Calculated properties

Calculations on As in an interstitial position in rhombohedral AlLaO3 with DD-RSH-CAM (remark: a lower state may be missing; the guest may have taken a host atom's site; r2SCAN misplaces the host's 4f levels; an unsure finite-size correction; the host's gap may be too wide; this method missed its lab check) yield an E(3+/5+) - E_VBM of 2.65 eV and an E_CBM - E(3+/5+) of 3.77 eV.

Calculations on interstitial Co at the perfect screw dislocation in Si [Fd-3m] (Burgers vector 1/2⟨110⟩, line along ⟨110⟩, core structure: glide set, reconstructed with a double period, one defect per 15.4 Å of line) with r2SCAN meta-GGA (remark: this method missed its lab check; for the charge and state that HSE06 prefers; the clean core has a lower form, which was corrected for) yield a segregation energy to the dislocation for charge state +1, sign chosen so that positive means attraction of 0.10 eV, a segregation energy to the dislocation for charge state 0, sign chosen so that positive means attraction of 0.62 eV and a segregation energy to the dislocation for charge state -1, sign chosen so that positive means attraction of 1.06 eV.

Calculations on an ordered monolayer of the amine C12H27N (R-NH2 → RNH2*, R = dodecyl) on pristine RuAl(110) (3.99 molecules per nm², 1 per cell) with rev-vdW-DF2 (remark: r2SCAN+rVV10's magnetism here may be an artefact) yield a number of gauche defects in the chains of 0 per cell, a mean number of adsorbate–substrate bonds of 1 per molecule and a N_ads–Ru_surf bond distance of 2.25 Å.

With rev-vdW-DF2, we obtain for the reaction SiH3CH3* → CH3* + SiH3* on Ru/Si-terminated CsCl-type RuSi(110) precovered with 2.1 tmm per nm² (0.97 nm² cell, tmm: trimethylenemethane) (remark: this method missed its lab check on clean surfaces' barriers; it may split as it lands; the surface itself rearranges) a barrier height from the adsorbed reactant to the transition state of 2.08 eV.

With r2SCAN meta-GGA, we obtain for H_i close to the Si(111)–Si3N4 boundary (0.3 Å into the Si from interface 1, bonded to 1 N at charge +1, bonded to 1 Si at charge -1) (remark: one site in one model; one charge is only metastable; the same calculation in HSE06 missed its lab check) a (0/-1) charge transition level above the Si VBM of 1.07 eV.

With optB86b-vdW on r²SCAN geometries, we obtain for Ca impurity in Ti [P63/mmc, No. 194] (remark: the same calculation in r2SCAN missed its lab check on differences between solutes; this route is in doubt) an equilibrium vacancy-mechanism diffusion activation energy Q, measured from its lowest-energy site of 2.41 eV.

With LAK on r²SCAN geometries, we obtain for an In atom (with a share of the trapped electrons; neighbours O at 2.13, 2.15, 2.16 and 2.18 Å; nearest metal Ga at 2.55 Å; 2.09 Å from the defect) at an O vacancy (charge 0; the missing O was bonded to 2 In and 1 Ga; nearest metals Ga at 1.4 Å, In at 2.1 Å, In at 2.5 Å, Ga at 2.9 Å and Ga at 3.3 Å) in In-Ga-O in the amorphous phase (In:Ga at. ratio 1:2) (remark: such values missed their lab check, which had only other elements; a learned potential made the glass; the sign means little, as η is near 1) a nuclear quadrupole interaction constant C_Q(¹¹⁵In) of -254 MHz and a quadrupole asymmetry parameter η of 0.95.

Calculations on gaseous BaCl (name: barium monochloride) with binary-encounter-Bethe (BEB) theory on G0W0 levels//ωB97X-D3(BJ) (remark: this method missed its lab check; too low, as an outer core shell is left out) yield a maximum total ionisation cross section by electron impact of 10.4 Å².

Calculations on the band of the antisymmetric deformation of CH3 bonded to Zn (2 modes per cell) at the reacting site after the step Zn(CH3)2(g) + H* → ZnCH3* + CH4(g) (at a surface P atom; with one H on each dimer) on H-capped In0.5Ga0.5P(001)-(2×2) (1.3 nm² cell) with DFT (PBEsol) (remark: the product may have lower forms) yield a mean harmonic wavenumber weighted by IR intensity of 1371 1/cm.

With PBEsol on HSE06 geometries, we obtain for interstitial O (charge -2; 0.3 Å into the amorphous SiO2 from the interface; nearest its centre are O at 0.0 Å, Si at 1.6 Å and Hf at 2.1 Å) in a stack of a-HfO2 on a-SiO2 (remark: atoms' shifts narrowly missed their lab check; one small model of the interface; includes a wider rearrangement of the stack; atoms move off their sites) an initial-state Si 2p binding energy shift due to the defect, for a single atom 1.6 Å from the defect centre of -0.45 eV, an initial-state Hf 4f binding energy shift due to the defect, for a single atom 2.1 Å from the defect centre of -0.61 eV, an initial-state Hf 4f binding energy shift due to the defect, for a single atom 2.3 Å from the defect centre of -0.14 eV, an initial-state ΔBE(O 1s) due to the defect (single atom, lower ΔBE of 2 site types 2.4 Å from defect center) of -0.47 eV, a defect-induced ΔE_B(O 1s) (initial state, one atom 2.4 Å from the defect center, higher of 2 distinct values there) of -0.32 eV and an initial-state O 1s binding energy shift due to the defect, for a single atom 2.6 Å from the defect centre of -0.35 eV.

Calculations on a B-on-Si substitution neighboring antisite C on the Si sublattice in 3C-SiC [F-43m, No. 216] (3C polytype, charge +1, Cs symmetry) with HSE06 at r²SCAN's lattice (remark: the structure may be metastable in r2SCAN) yield a shortest C–C bond length at the defect of 1.482 Å and a mean B–C distance (defect B to 3 C neighbours) of 1.631 Å.

Calculations on a C atom (in C6H16HfN2; bonded to 3 H and N; one of 2 alike) of the adsorbed product of the step O-H* + O-Hf(NEtMe)3* → (O)2Hf(NEtMe)2* + HNEtMe (earlier: Hf(NEtMe)4 binds at O-H and loses NEtMe as HNEtMe) on am-SiO2 with a surface OH concentration of 4.1 per nm² (coverage 0.69 per nm²) with r²SCAN ΔSCF on r²SCAN+rVV10 geometries (remark: not checked against measurements; one small patch, and a learned potential made the glass; the surface is metastable, as it has a lower form; the product may have lower forms) yield a C 1s core-level shift (CLS) vs. C bonded to 3 H and N in gas-phase TEMAH, averaged over 4 such atoms of 0.16 eV, an initial state contribution to the C 1s XPS shift relative to C bonded to 3 H and N in Hf(NEtMe)4 vapour, mean of 4 such atoms of 0.68 eV and a final-state relaxation contribution to the C 1s BE shift with respect to C bonded to 3 H and N in the gas-phase tetrakis(ethylmethylamido)hafnium molecule, averaged over 4 such atoms of -0.52 eV.